DFT results

Cd2Zn5S4Se3 (R3m)
functional: PET-MAD-S 1.6 (machine-learned potential)
G_Hill: 25.32 GPa
Hill Young's modulus EH: 66.97 GPa
elastic constant C11: 100.1 GPa
elastic constant C12: 42.74 GPa
elastic constant C13: 40.22 GPa
elastic constant C33: 121.3 GPa

Al7P2As4Sb (R3m), at p = 4 GPa
functional: r2SCAN meta-GGA
atomic volume: 22.0 Å³/atom